TiCuRbSe$_2$S [Cmcm]; DFT (r2SCAN); Se 4p PDOS per atom integrated over occupied states: 4.8; occupied Se 4p band centre relative to E$_F$: -3.24 eV; S 3p PDOS per atom integrated over occupied states: 4.9; occupied S 3p band centre relative to E$_F$: -3.86 eV
ScW6Mo5 [Immm]; DFT (r2SCAN); Sc 3d PDOS per atom integrated over occupied states: 2.1; occupied Sc 3d band centre relative to E$_F$: -1.83 eV; W 5d PDOS per atom integrated over occupied states: 4.9; occupied W 5d band centre relative to E$_F$: -2.62 eV; Mo 4d PDOS per atom integrated over occupied states: 5.2; occupied Mo 4d band centre relative to E$_F$: -2.80 eV